{"compound": "ordered NiGe0.5Si0.5 (001) surface", "space_group": "P21, monoclinic", "system": "9.2 Å film", "method": "DFT-LDA", "workfunction [eV]": 4.6}
{"compound": "Zn5HgS4Se2", "space_group": "Cm, monoclinic", "method": "PBE0", "remark": "doubtful: it includes the strain energy of another functional's geometry", "E_mix (ref. Hg3S2Se and Zn3S2Se, both Cm) [meV atom⁻¹]": 3.472}